Compound	Case	Theory	Remark	Result
an O vacancy with added H near the interface of amorphous SiO2 on amorphous InGaZnO4 (model 2)	3.2 Å into the amorphous InGaZnO4 from interface 1	HISS	one site in one model; the glass itself may hold the carrier; the passivant doesn't stay bonded at the defect; includes a wider rearrangement of the stack; an unsure charge correction; the same calculation in HSE06 missed its lab check	+3/+1 CTL referenced to the VBM of amorphous InGaZnO₄ 3.15 eV
O vacancy with extra SH, near the a-Al₂O₃/a-InGaZnO₄ interface	0.6 Å into the amorphous Al2O3 from interface 1	HSE06	one site in one model; a metastable level; the glass itself may hold the carrier; the passivant doesn't stay bonded at the defect; includes a wider rearrangement of the stack; this method missed its lab check	+2/+1 CTL referenced to the VBM of amorphous InGaZnO₄ 0.86 eV
interstitial H near the a-HfO₂/a-InGaZnO₄ interface	5.8 Å into the amorphous InGaZnO4 from interface 1, bonded to 1 O at charge +1, bonded to 1 Ga + 1 In + 1 Zn at charge -1	HISS	one site in one model; one charge is only metastable; the glass itself may hold the carrier; the same calculation in HSE06 missed its lab check	+1/-1 CTL referenced to the VBM of amorphous InGaZnO₄ 4.02 eV